With r2SCAN on r2SCAN+rVV10 geometries, we obtain for a Ta atom (in Cl4Ta; bonded to 4 Cl, and to Si of the surface) of reacted TaCl5 (split into Cl4Ta (on Si) and Cl (on Si)) on bare Si(100), with buckled dimers (p(2×2)) (coverage 0.85 per nm²) (remark: other products may be lower; less sure, as electrons probably drifted into a level that the hole pulls down) a Bader charge on core-ionised Ta, counting the hole's positive charge of 1.38 e and a Bader electron gain ΔN of the adsorbate in response to core ionization (overestimates the transferred charge) of 0.99.

With r²SCAN, we obtain for substitutional Ta on the Ni sublattice at an anti-phase boundary on (112) in nickel monoaluminide (NiAl) (space group #221) (with a shift of 1/2[11-1]) a Bader charge of Ta at the site nearest the fault plane of -0.66 e, a nearest-neighbour distance of Ta at the site closest to the fault plane of 2.516 angstrom, a Bader charge on Ta in the bulk-like region far from the fault of -1.59 e, a distance between Ta and its closest neighboring atom, far from the fault of 2.599 angstrom and a V$_{rel}$ (far from the fault) of 12.0 Å^3.

With r2SCAN+rVV10, we obtain for one Ta atom on a free-standing 1H-WSe$_2$ sheet with an isolated W vacancy (where it lands from below) a Ta Bader charge of 1.64 e, a shortest Ta-Se distance of 2.56 angstrom and a shortest Ta-W distance of 3.29 angstrom.

Calculations on a Ta atom (bonded to 5 Cl, and to O of the surface) of intact adsorbed TaCl5 on amorphous InGaZnO$_4$ surface at a coverage of 6.9 OH per nm² (coverage 0.86 per nm²) with r2SCAN on r2SCAN+rVV10 geometries (remark: one small patch, and a learned potential made the glass; the surface is metastable, as it has a lower form; at best metastable, as a reacted form is lower; a bond of the surface opens) yield a Ta Bader charge (ground state) of 2.60 e.

With r2SCAN on r2SCAN+rVV10 geometries, we obtain for a Ta atom (in Cl5Ta; bonded to 5 Cl, and to O of the surface) of reacted TaCl5 (inserted into a surface Si-O bond) on dried a-SiO$_2$ with strained, exposed Si atoms and 1.4 free OH groups per nm² (coverage 0.69 per nm²) (remark: one small patch, and a learned potential made the glass; the surface is metastable, as it has a lower form; other products may be lower) a Ta Bader charge (ground state) of 2.60 e, a Bader charge on core-ionised Ta, counting the hole's positive charge of 2.34 e and a Bader electron gain ΔN of the adsorbate in response to core ionization (overestimates the transferred charge) of 0.28.

With r2SCAN+rVV10, we obtain for single Ta atom on unsupported 1H-phase WS$_2$ monolayer with one substitutional O at an upper-face S site (where it lands from below) a Ta Bader charge of 0.92 e, a Hirshfeld moment on Ta of 2.85 Bohr magnetons, a net magnetic moment (spin) of 5 Bohr magnetons, a shortest Ta-S distance of 2.39 angstrom and a shortest Ta-W distance of 3.06 angstrom.

With r²SCAN, we obtain for a Ta atom (bonded to 1 O at 2.14 Å, 5 N at 2.20 to 2.40 Å and 2 Ta at 2.74 to 2.76 Å; in the electrode's outer plane) in a stack of monoclinic-phase HfO$_2$(001) capacitor with TaN(001) electrodes (remark: one small model of the interface; the stack has a lower, rebuilt form) a Ta Bader charge (ground state) of 1.97 e.

With r2SCAN+rVV10, we obtain for one Ta atom on free-standing pristine monolayer 1T-SnS2 (where it lands) a Ta Bader charge of 1.63 e, a Hirshfeld moment on Ta of 0.28 Bohr magnetons, a net magnetic moment (spin) of 1 Bohr magnetons, a shortest Ta-S distance of 2.33 angstrom and a shortest Ta-Sn distance of 2.82 angstrom.

Calculations on a surface Ta atom (bonded to H and 5 N; 0.5 Å below the adsorbate-free surface's top heavy atom) beside reacted HBr (split into Br (on Ta) and H (on Ta)) on distorted form of the adsorbate-free c-TaN(100) surface (coverage 0.65 per nm²) with r2SCAN on r2SCAN+rVV10 geometries (remark: the thin slab distorts; the surface is metastable, as it has a lower form; other products may be lower) yield a Ta Bader charge (ground state) of 2.00 e and a Bader charge on core-ionised Ta, counting the hole's positive charge of 1.46 e.

Calculations on an extra Ta atom in amorphous Ta4N5 (relaxed from the largest voids, mean over sites) with r²SCAN (remark: a learned potential made the glass) yield a Ta Bader charge in the transition state for the lowest-barrier migration hop of 1.75 e, a Bader volume of Ta at the transition state of the easiest hop of 13.2 Å^3, a magnetic moment of Ta at the easiest hop's saddle of 0.0 Bohr magnetons and a nearest-neighbor distance of Ta at the saddle point of the lowest-barrier hop of 1.99 angstrom.

With r²SCAN, we obtain for tantalum diffusion via vacancies in copper dialuminide (CuAl$_2$) (space group #140) (on Al's site, paired with a vacancy of Al) a net Bader charge of the Ta atom in the transition state of 0.37 e, a μ(Ta) at the transition state of 0.0 Bohr magnetons, a defect relaxation volume in the saddle-point configuration of -4.9 Å^3, a minimum Ta-Cu distance at the transition state of 2.51 angstrom and a minimum Ta-Al distance at the transition state of 2.78 angstrom.

Calculations on a Ta atom (bonded to 5 Cl, and to O of the surface) of intact adsorbed TaCl5 on Mo(110) slab with a p(2×1) array of O adatoms in threefold-coordinated hollows (½ monolayer) (coverage 0.89 per nm²) with r2SCAN on r2SCAN+rVV10 geometries (remark: at best metastable, as a reacted form is lower) yield a Ta Bader charge (ground state) of 2.52 e, a Bader charge on core-ionised Ta, counting the hole's positive charge of 2.03 e and a Bader electron gain ΔN of the adsorbate in response to core ionization (overestimates the transferred charge) of 1.22.